At the HSE level, the (11-20) surface of SrMgSeTe (R3m) (8.7 Å film) shows a theoretical smallest direct gap of 2.593 eV. According to PBE+D3(BJ), a sheet of As2Se3 (R-3m) (3 layers) has a theoretical smallest direct gap of 0.406 eV. Experimentally, bulk As2Se3 (phase not stated) has a smallest direct gap of 2.2 eV (single crystal, optical absorption and photoconduction).